First-principles data

* α-cristobalite SiO$_{2}$(101) with a single-silanol density of 4.9 nm⁻², band of the O-H stretch of OH bonded to Hf (the 2nd highest in wavenumber of 3 such; one mode per cell) at the reacting site before the step Hf-O-H* + SiMe3(NMe2) → Hf-O-SiMe3* + HNMe2 (earlier: HfCl4 binds at O-H and loses Cl as HCl, then H2O replaces the grafted group's Cl with OH, releasing HCl (three times)), cell area 1.6 nm²: r2SCAN+rVV10 average length of the stretching bonds 0.959 Å, k$_{∥}$ (Cartesian, interatomic, along the bond) 51.2 eV/Å²